CdGa4Sb4Se in R3m, Si_Ga, Wyck. 3a, frac. coords. 0 0 0.6, most defect-favoring growth limit | r2SCAN+rVV10 with HSE06 band edges | formation energy with Fermi level in mid gap: 0.57 eV